Calculated properties

compound; symmetry; case; method; workfunction [eV]
ScHf; P-6m2; (11-22) surface; DFT-r2SCAN; 3.48
DyGa3; Pm-3m; (211) surface plane; DFT-r2SCAN; 3.84
Al2N3Ti5; R-3m; (01-12) surface plane; DFT-r2SCAN; 3.76
InSb2Te; P4/mmm; (110) surface plane; DFT (LDA); 4.38
CaIn4Y3; R-3m; (01-15) surface plane; r2SCAN+rVV10; 3.36
Ga2Ir2Y; P4/nmm; (103) surface plane; DFT-r2SCAN; 4.38
BaIrIn2; Cmcm; (041) surface; r2SCAN+rVV10; 3.21
Rh4Si2Zn; C2/m; (401) surface plane; DFT-r2SCAN; 4.61
GePtSc2; P21/m; (012) surface plane; DFT-r2SCAN; 4.13
Cr3Mo; Cmcm; (111) surface plane, spin-restricted; DFT (LDA); 4.65
YTe2; P4/nmm; (112) surface; r2SCAN+rVV10; 4.02
Ge3W5; I4/mcm; (112) surface plane; DFT-r2SCAN; 4.28
CrB-type GeSr; Cmcm; (010) surface plane; DFT-r2SCAN; 1.85
Al2Cu3Pd4; I4/mmm; (116) surface plane; DFT-r2SCAN; 4.52
Y2Ga; Pnma; (110) surface; r2SCAN+rVV10; 3.27
Ga4HoTi2; I4/mmm; (112) surface plane; DFT-r2SCAN; 3.96